With HSE06 defect energies in mass action, we obtain for Cd-doped GaSe (10^18.1 cm⁻³) grown at 700 °C with an anion share of 1 a log10 of the p-type carrier density in 1/cm³ of 16.15, a log10 dopant solubility [cm^-3] of 16.49 and a dopant supersaturation of 0.554 eV. With r²SCAN+rVV10, we obtain for cubic Tl2TeCl6 (Fm-3m) an effective hole mass mh* along the direction of largest mass of 2.85 mₑ, a separation ΔE between the top valence band and the next lower band at the hole band edge of 1.08 eV, a smallest vertical gap to the next band up among states near the conduction band edge of 0.97 eV and a minimum VB1–VB2 splitting over states near the VBM of 0.99 eV. With r²SCAN, we obtain for SrCaSiS4 (Pnma) a net magnetization of 0.00 μB per atom. Calculations on spinel dilithium tetrachlorozincate with evGW0 yield a calculated electronic band gap of 7.80 eV. With r²SCAN, we obtain for cubic TlPdCa2 (Fm-3m) a heat of formation of -0.51 eV atom⁻¹. Calculations on beta-USi2 (P6/mmm) with GGA-PBE yield a heat of formation of -0.33 eV atom⁻¹. Experiment gives USi2 (phase not stated) a formation enthalpy of -31 kcal/mol (298 K). With r²SCAN, we obtain for the (100) surface of RhOF (P21/c) an E_vac − E_VBM of 5.36 eV. With r²SCAN+rVV10, we obtain for monoclinic Ac3SbSe3 (C2) a heat of formation of -2.13 eV atom⁻¹.